Calculated properties

Compound & Space group & Case & Functional & Remark & Result \\
\hline
NbS$_{3}$ & P2$_{1}$/c, No. 14 & selenium replacing sulfur, Wyckoff 4e, fractional coordinates (0.38, 0.16, 0.59), defect formation energy minimized over allowed chemical potentials & r²SCAN+rVV10 with HSE06 band edges & - & E$_{f}$(q = +2, E$_{F}$ = E$_{VBM}$) 0.33 eV; E$_{f}$(q = 0, E$_{F}$ = E$_{VBM}$) 0.19 eV \\
Ag3TaS4 & P-43m & N on S's site, in the growth that favours it most & r²SCAN+rVV10 with HSE06 band edges & further charges may be stable & E$_{f}$(q = +1, E$_{F}$ = E$_{VBM}$) 3.50 eV; E$_{f}$(q = -1, E$_{F}$ = E$_{VBM}$) 4.23 eV \\